| Formula | Symmetry | Theory | Magnetic moment [μB/atom] | measured |
|---|---|---|---|---|
| Ru2FeSn | Fm-3m | WC | 1.01 | saturation moment per atom 0.825 μB (Heusler, 77 K, in a field of 7 kOe) |